{"formula": "fluorite cadmium(II) fluoride", "case": "-2.25% uniaxial strain along [111], other dimensions held", "xc": "DD-r²SCANH", "calculated band gap [eV]": 7.52, "measured": "unstrained CdF2 (Fm-3m): band gap = 8.0 eV (approximate value)"}
{"formula": "MnCo2Al", "sg": "Fm-3m", "case": "+1.6% biaxial strain in the (001) plane", "xc": "DFT-HSE06", "calculated band gap [eV]": 0.00}
{"formula": "tetragonal Ir2CoNiCu2Al6", "sg": "I4mm, No. 107", "xc": "PBEsol+SOC", "calculated band gap [eV]": 0.00}
{"formula": "YVS4", "sg": "I41/amd", "xc": "DFT-PBEsol", "calculated band gap [eV]": 0.53}
{"formula": "L12 PtAu3", "sg": "Pm-3m", "xc": "DFT-HSE06", "calculated band gap [eV]": 0.00}
{"formula": "ScGe2TaO6", "sg": "Amm2", "xc": "SCAN", "calculated band gap [eV]": 3.29}
{"formula": "cubic Zr6InGa", "sg": "Pm-3, No. 200", "xc": "DFT-HSE06", "calculated band gap [eV]": 0.00}
{"formula": "MgCuZn2", "sg": "I4/mmm", "xc": "HSE12", "calculated band gap [eV]": 0.00}
{"formula": "trigonal ZrSn2S2Se4", "sg": "P3m1, No. 156", "case": "+1.2% uniaxial strain along [0001]", "xc": "HSEsol", "calculated band gap [eV]": 1.14}
{"formula": "AuAgZnIn", "sg": "F-43m", "xc": "HSE12", "calculated band gap [eV]": 0.00}
{"formula": "VSTe", "sg": "R-3m", "xc": "HSE06+D3(BJ)", "calculated band gap [eV]": 0.00}
{"formula": "tetragonal Li2LuAlO4", "sg": "I-42m, No. 121", "xc": "DFT-HSE06", "calculated band gap [eV]": 6.54}